crystal, system, functional, remark, surface energy [J/m²]
beta-tin telluride(001) slab, 12.6 Å film, LDA (VWN), doubtful: it includes the strain energy of another functional's geometry, 0.28